r²SCAN+rVV10 gives F-43m SiC(110) on F-43m ScNiSb(110) a work of separation of 2.70 J/m², a shortest distance across of 2.04 Å and an interface dipole of 1.18 eV.

r²SCAN+rVV10 gives GaSe(0001) (P6̄m2) covered by CuS(0001) (P6₃/mmc) a shortest distance across of 2.48 Å.

r²SCAN+rVV10 with HSE06 band edges predicts that Rb₂HgO₂(101) (I4/mmm)/BiVO₄(110) (C2/c) has a valence offset (film less substrate) of 0.491 eV and a conduction offset (film less substrate) of 0.745 eV.

r²SCAN+rVV10 with HSE06 band edges predicts that Si₃N₄(0001) (P6₃/m) with an Al(111) (Fm3̄m) overlayer (remark: this method failed a lab check: a barrier's change between two metals on one substrate) has an electron barrier of 3.79 eV and a hole barrier of 2.00 eV.

r²SCAN+rVV10 gives La₂TiO₅(010) (Pnma) covered by Pr₂O₃(100) (Ia3̄) a work of separation of 1.74 J/m², a shortest distance across of 2.28 Å and an interface dipole of -2.64 eV.

r²SCAN+rVV10 with HSE06 band edges gives Al₃Sc(111) in contact with orthorhombic perovskite-type LaScO₃(100) an electron barrier of 1.89 eV.

r²SCAN+rVV10 gives Zn₂SnO₄(001) (Imma) [spinel (100)] covered by La(0001) (P6₃/mmc) (remark: this method failed a lab check: work of separation) a work of separation of 2.18 J/m².

r²SCAN+rVV10 predicts that TiN(100) (Fm3̄m) covered by Li(100) (Im3̄m) has a work of separation of 1.45 J/m², a shortest distance across of 1.94 Å and a contact potential of 0.244 eV.

a dielectric-dependent hybrid + SOC gives LaGaO₃/CaHf₀.₇₅Ti₀.₂₅O₃ on a (001) SrTiO₃ substrate a hole barrier from the first layer into the second of 0.0744 eV, a calculated first layer's gap of 5.78 eV and a calculated second layer's gap of 5.10 eV.

HSE06 + SOC predicts that Si₀.₇₅Ge₀.₂₅/Si₀.₉₃₇₅Ge₀.₀₃₁₂₅Sn₀.₀₃₁₂₅ on a (001) Si₀.₇₅Ge₀.₂₅ substrate has an electron barrier from the first layer into the second of -0.110 eV, a hole barrier from the first layer into the second of 0.0739 eV, a calculated first layer's gap of 1.02 eV and a calculated second layer's gap of 0.985 eV.

r²SCAN+rVV10 gives SrZrN₂(101̄4) (R3̄m) covered by RbO(001) (Immm) a work of separation of 0.231 J/m², a shortest distance across of 3.29 Å and an interface dipole of -0.961 eV.

r²SCAN+rVV10 gives AgCoO₂(0001) (P6₃/mmc) covered by WSe₂(0001) (P6₃/mmc) a work of separation of 0.920 J/m², a shortest distance across of 2.43 Å and an interface dipole of 0.0149 eV.

r²SCAN+rVV10 predicts that ZnGa₂Te₄(100) (I4̄) covered by Al(100) (Fm3̄m) (remark: this method failed a lab check: work of separation) has a work of separation of 0.456 J/m².

r²SCAN+rVV10 gives TiSi(001) (Pnma) covered by NiGe(011) (Pnma) a work of separation of 2.15 J/m², a shortest distance across of 2.31 Å and a contact potential of 0.822 eV.

r²SCAN+rVV10 predicts that P61 In2Se3(10-10) on P21/c LaVO4(001) has a work of separation of 0.642 J/m², a shortest distance across of 2.20 Å and an interface dipole of 0.593 eV.

r2SCAN predicts that (Eu,Sr)Ox-inserted amorphous SiO₂/HfO₂ (inserted cations: 50% Eu, 50% Sr) (remark: a learned potential made the glass) has a threshold shift of -0.838 V, an added thickness of 2.64 Å and an energy per cation from its crystalline oxide of -0.671 eV.

r²SCAN+rVV10 predicts that Sc₂Si₂O₇(110) (C2/m) covered by CoPt(100) (P4/mmm) (remark: this method failed a lab check: work of separation) has a work of separation of 1.04 J/m².

r²SCAN+rVV10 with HSE06 band edges predicts that GaSe(0001) (P6̄m2)/Na₂Se(111) (Fm3̄m) has a valence offset (film less substrate) of -0.642 eV and a conduction offset (film less substrate) of -1.81 eV.

r²SCAN+rVV10 with HSE06 band edges gives Si₃N₄(101̄0) (P31c)/GaN(110) (F4̄3m) a valence offset (film less substrate) of -0.445 eV and a conduction offset (film less substrate) of 2.69 eV. Experiment gives the interface of GaN with Si3N4 a valence band offset of 0.6 eV (Si3N4's edge is the higher, MBE film, in situ XPS). Experiment gives the interface of GaN with Si3N4 (amorphous) a conduction band offset of 2.3 eV (Si3N4's edge is the higher, approximate, nominal SiN, LPCVD film).

r2SCAN gives CaPt on amorphous Al2O3 (remark: a learned potential made the glass) a work function of the parted electrode of 2.56 eV and a unrelaxed work of separation of 1.94 J/m².

r²SCAN+rVV10 predicts that triclinic zinc molybdate has a work of adhesion to Ag(001) by r2SCAN+rVV10 of 0.71 J/m², an energy of the interface with Ag(001) by r2SCAN+rVV10 of 1.05 J/m² and a wetting ratio with Ag(001) by r2SCAN+rVV10 of 0.28.

r²SCAN+rVV10 predicts that Rh₂P(100) (Fm3̄m) covered by CrB₄(100) (Pnnm), lattice match 3 has a work of separation of 5.46 J/m², a shortest distance across of 2.11 Å and a contact potential of 0.989 eV.

r²SCAN+rVV10 predicts that GaO₂H(100) (Pnma) covered by NbN(100) (Fm3̄m) has a shortest distance across of 1.89 Å and an interface dipole of -1.66 eV.

r²SCAN+rVV10 gives F-43m ZnS(110) on I4/mmm Rb2CaH4(001) a work of separation of 0.330 J/m², a shortest distance across of 1.59 Å and an interface dipole of 1.51 eV.

r²SCAN+rVV10 predicts that Ba₃In₂O₆(001) (I4/mmm) covered by BeO(101̄0) (P6₃mc) has a work of separation of 1.60 J/m², a shortest distance across of 1.70 Å and an interface dipole of 2.61 eV.

r²SCAN+rVV10 predicts that SrZnO₂(001) (Pnma) covered by Mo₃Ge(111) (Pm3̄n) (remark: this method failed a lab check: work of separation) has a work of separation of 2.53 J/m².

r²SCAN+rVV10 with HSE06 band edges predicts that Im-3m Nb(110) on Cmcm InPO4(112) (remark: this method failed a lab check: a barrier's change between two metals on one substrate) has an electron barrier of 0.394 eV and a hole barrier of 4.13 eV.

r²SCAN+rVV10 with HSE06 band edges gives P4/mmm Sr2Nb5O9(001) on F-43m BeSe(100) (remark: this method failed a lab check: a barrier's change between two metals on one substrate) an electron barrier of 2.14 eV and a hole barrier of 1.20 eV.

r²SCAN+rVV10 with HSE06 band edges predicts that SrAu₂O₄(100) (I4₁/a)/AlN(101̄0) (P6₃mc) has a valence offset (film less substrate) of 0.413 eV and a conduction offset (film less substrate) of -2.10 eV.

r²SCAN+rVV10 predicts that SrF₂(111) (Fm3̄m) covered by Cs₂O(0001) (R3̄m) has a work of separation of 0.250 J/m², a shortest distance across of 3.55 Å and an interface dipole of 0.00385 eV.

r²SCAN+rVV10 gives Fddd Sc2Se3(001) on I-42d CuInS2(110) a work of separation of 1.16 J/m², a shortest distance across of 2.56 Å and an interface dipole of -0.264 eV.

r²SCAN+rVV10 with HSE06 band edges gives MoSeTe/HfS₂ bilayer (remark: unreliable, as it has next to no gap; this method failed a lab check: barrier for holes) a hole barrier from the lower sheet into the upper of -1.74 eV.